First-principles data

When Bi2 O8 Sr3 (No. 166) (with the lattice vectors of Sr3V2O8) is calculated with DFT-r2SCAN, the softest optical mode frequency at q = 0 (negative if unstable) is -181.2 cm⁻¹, the direction-averaged optical dielectric constant is 4.322 and the mean long-wavelength refractive index is 2.079. We ran DFT-PBEsol on Al1 Ni2 Rh1 (No. 123) (with the lattice vectors of Pt2RhAl) and found that its softest optical mode frequency at q = 0 (negative if unstable) is 120.0 cm⁻¹. We ran DFT-PBEsol on Cu1 S2 Y1 (No. 166) and found that its softest optical mode frequency at q = 0 (negative if unstable) is 69.55 cm⁻¹, its direction-averaged optical dielectric constant is 5.984, its mean long-wavelength refractive index is 2.446 and its birefringence Δn (ne − no) is 0.205. We ran PET-OMAD-S (machine-learned potential) on AgO (argentic oxide) (No. 131) and found that its softest optical mode frequency at q = 0 (negative if unstable) is 114.0 cm⁻¹. We ran PET-OMat-S (machine-learned potential) on Al1 La2 Ni2 Si1 (No. 99) and found that its softest optical mode frequency at q = 0 (negative if unstable) is 65.89 cm⁻¹. When Cu2 In2 Y1 Zr1 (No. 187) is calculated with PET-MAD-S 1.6 (machine-learned potential), the softest optical mode frequency at q = 0 (negative if unstable) is 92.01 cm⁻¹. When GaNbO4 (gallium orthoniobate) (No. 216) (uniaxially strained by -0.75% along [110]) is calculated with N12, the softest optical mode frequency at q = 0 (negative if unstable) is 32.01 cm⁻¹, the direction-averaged optical dielectric constant is 2.359 and the mean long-wavelength refractive index is 1.536. When Bi1 Br6 K1 Na2 (No. 146) is calculated with MACE-MPA-0 (machine-learned potential), the softest optical mode frequency at q = 0 (negative if unstable) is 40.10 cm⁻¹. We ran DFT-PBEsol on Cd1 F6 Sn1 (No. 149) (with the lattice vectors of MgSnF6) and found that its softest optical mode frequency at q = 0 (negative if unstable) is 53.60 cm⁻¹, its direction-averaged optical dielectric constant is 2.558, its mean long-wavelength refractive index is 1.599 and its birefringence Δn (ne − no) is 0.008. When NiSnF6 (R-3) is calculated with DFT-HSE06, the softest optical mode frequency at q = 0 (negative if unstable) is 97.30 cm⁻¹. When Ca1 Ni4 P2 Si1 (No. 123) is calculated with DFT-PBEsol, the softest optical mode frequency at q = 0 (negative if unstable) is 124.8 cm⁻¹, the phonon contribution to the basal-plane electrical resistivity at 300 K is 15.91 micro-ohm cm, the c-axis resistivity due to electron-phonon scattering at 300 K is 22.46 micro-ohm cm, the e-ph coupling constant is 0.316 and the electronic mean free path ℓ at 300 K is 7.261 nm. We ran DFT-r2SCAN on VGeP (P4/nmm) (on the lattice of TaGeP) and found that its softest optical mode frequency at q = 0 (negative if unstable) is 77.79 cm⁻¹. We ran PET-OMat-S (machine-learned potential) on Co3 Ga4 Mn1 (No. 123) (uniaxially strained by +3% along [001]) (remark: doubtful: it relaxed to a cell whose proportions differ from the given one's by over 8%) and found that its softest optical mode frequency at q = 0 (negative if unstable) is 76.65 cm⁻¹. We ran DFT-r2SCAN on KLaS2 (potassium lanthanum sulfide) (No. 166) (uniaxially strained by +1.5% along [1-100]) and found that its softest optical mode frequency at q = 0 (negative if unstable) is 93.59 cm⁻¹, its direction-averaged optical dielectric constant is 4.342 and its mean long-wavelength refractive index is 2.084. We ran DFT-PBEsol on N1 Nb1 V2 (No. 12) and found that its softest optical mode frequency at q = 0 (negative if unstable) is 194.7 cm⁻¹, its e-ph coupling constant is 0.397 and its electronic mean free path ℓ at 300 K is 4.993 nm. We ran DFT-r2SCAN on Cd1 Te3 Zn2 (No. 9) ((001) plane strained biaxially by +1.5%) and found that its softest optical mode frequency at q = 0 (negative if unstable) is 37.45 cm⁻¹, its direction-averaged optical dielectric constant is 7.833 and its mean long-wavelength refractive index is 2.799. We ran DFT-PBEsol on Al3 Fe4 (No. 139) and found that its softest optical mode frequency at q = 0 (negative if unstable) is 132.0 cm⁻¹. When As1 Ga1 In1 P1 (No. 156) is calculated with MACE-MPA-0 (machine-learned potential), the softest optical mode frequency at q = 0 (negative if unstable) is 33.60 cm⁻¹. We ran DFT-r2SCAN on Hf2ZrRh (P4/mmm) and found that its softest optical mode frequency at q = 0 (negative if unstable) is 79.85 cm⁻¹. When Al1 Ga2 In1 Sb4 (No. 160) is calculated with DFT-PBEsol, the softest optical mode frequency at q = 0 (negative if unstable) is 30.53 cm⁻¹. When Ga2 N5 Sc3 (No. 12) is calculated with DFT-r2SCAN, the softest optical mode frequency at q = 0 (negative if unstable) is 41.16 cm⁻¹. We ran DFT-PBEsol on MgSO4 (anhydrous magnesium sulfate) (No. 82) (uniaxially strained by -0.5% along [001]) and found that its softest optical mode frequency at q = 0 (negative if unstable) is 81.40 cm⁻¹. We ran DFT-r2SCAN on Al2 As2 In1 N1 (No. 8) and found that its softest optical mode frequency at q = 0 (negative if unstable) is 72.74 cm⁻¹. When As1 Br1 Te1 (No. 156) is calculated with DFT (LDA), the softest optical mode frequency at q = 0 (negative if unstable) is 86.56 cm⁻¹.